{"formula": "D022 TaPd₃", "case": "Sc_Ta, 20% Sc substitution", "xc": "SOGGA", "density of states within about 0.4 eV of the Fermi energy [states/eV per atom]": 0.423}
{"formula": "Hf₂MoFe₃", "sg": "R-3m", "case": "neutral Mo_Hf, 24-atom supercell", "xc": "PBEsol", "remark": "not the ground state", "density of states within about 0.4 eV of the Fermi energy [states/eV per atom]": 1.116, "spin polarization ratio near the Fermi energy [%]": -16.72, "M_tot per cell [Bohr magnetons]": 7.626, "maximum local spin moment [Bohr magnetons]": 0.834}
{"formula": "Ta4VGe3", "sg": "I4/mcm", "xc": "r²SCAN+SOC", "density of states within about 0.4 eV of the Fermi energy [states/eV per atom]": 0.477}
{"formula": "MgCu₂SnTe₄", "sg": "P-42m", "case": "Cd_Cu, 6.25% Cd substitution", "xc": "r2SCAN", "density of states within about 0.4 eV of the Fermi energy [states/eV per atom]": 0.129}
{"formula": "BiAsSe", "sg": "Pnma", "xc": "MS1", "density of states within about 0.4 eV of the Fermi energy [states/eV per atom]": 0.080}
{"formula": "Ta₂AlC", "sg": "Cmcm", "xc": "LDA", "density of states within about 0.4 eV of the Fermi energy [states/eV per atom]": 0.339}
{"formula": "BaScB2O6", "sg": "R-3", "xc": "r2SCAN", "density of states within about 0.4 eV of the Fermi energy [states/eV per atom]": 0.440}
{"formula": "TiWRu₃Co₃", "sg": "P4mm", "case": "neutral Va_Ti, 32-atom supercell", "xc": "r2SCAN", "density of states within about 0.4 eV of the Fermi energy [states/eV per atom]": 1.125}
{"formula": "Ti₃Pt", "sg": "Pm-3n", "case": "Ir_Pt, 12.5% Ir substitution", "xc": "r²SCAN+SOC", "density of states within about 0.4 eV of the Fermi energy [states/eV per atom]": 1.171}
{"formula": "Au10ZnAgSb2", "sg": "I4/mmm", "xc": "r2SCAN", "density of states within about 0.4 eV of the Fermi energy [states/eV per atom]": 0.377, "Au₅AgSb–Au₅ZnSb mixing energy (P4/mmm endmembers as reference) [meV atom⁻¹]": 1.547}
{"formula": "Ca5Sn2Sb", "sg": "I4/mcm", "case": "neutral N interstitial, 32-atom cell", "xc": "r2SCAN", "density of states within about 0.4 eV of the Fermi energy [states/eV per atom]": 0.258}
{"formula": "BaPt₄Pd₈", "sg": "C2/m", "case": "neutral Arᵢ, 26-atom supercell", "xc": "HSE06", "density of states within about 0.4 eV of the Fermi energy [states/eV per atom]": 0.769}
{"formula": "TaMo₂WSe₈", "sg": "Pmm2", "xc": "rev-vdW-DF2", "density of states within about 0.4 eV of the Fermi energy [states/eV per atom]": 0.347, "TaW₃Se₈–TaMo₃Se₈ mixing energy (Pmm2 endmembers as reference) [meV atom⁻¹]": -1.072}
{"formula": "RuCo₂PtAl₄", "sg": "R-3m", "case": "neutral Ru_Pt, 32-atom supercell", "xc": "r²SCAN+rVV10", "density of states within about 0.4 eV of the Fermi energy [states/eV per atom]": 0.253}
{"formula": "SrRu2GeP", "sg": "I4mm", "case": "Ca substituting for Sr, 20% Ca", "xc": "HSE06", "density of states within about 0.4 eV of the Fermi energy [states/eV per atom]": 0.331}
{"formula": "Hf4SiN3", "sg": "P63/mmc", "case": "neutral C interstitial, 48-atom cell", "xc": "LDA", "density of states within about 0.4 eV of the Fermi energy [states/eV per atom]": 0.304}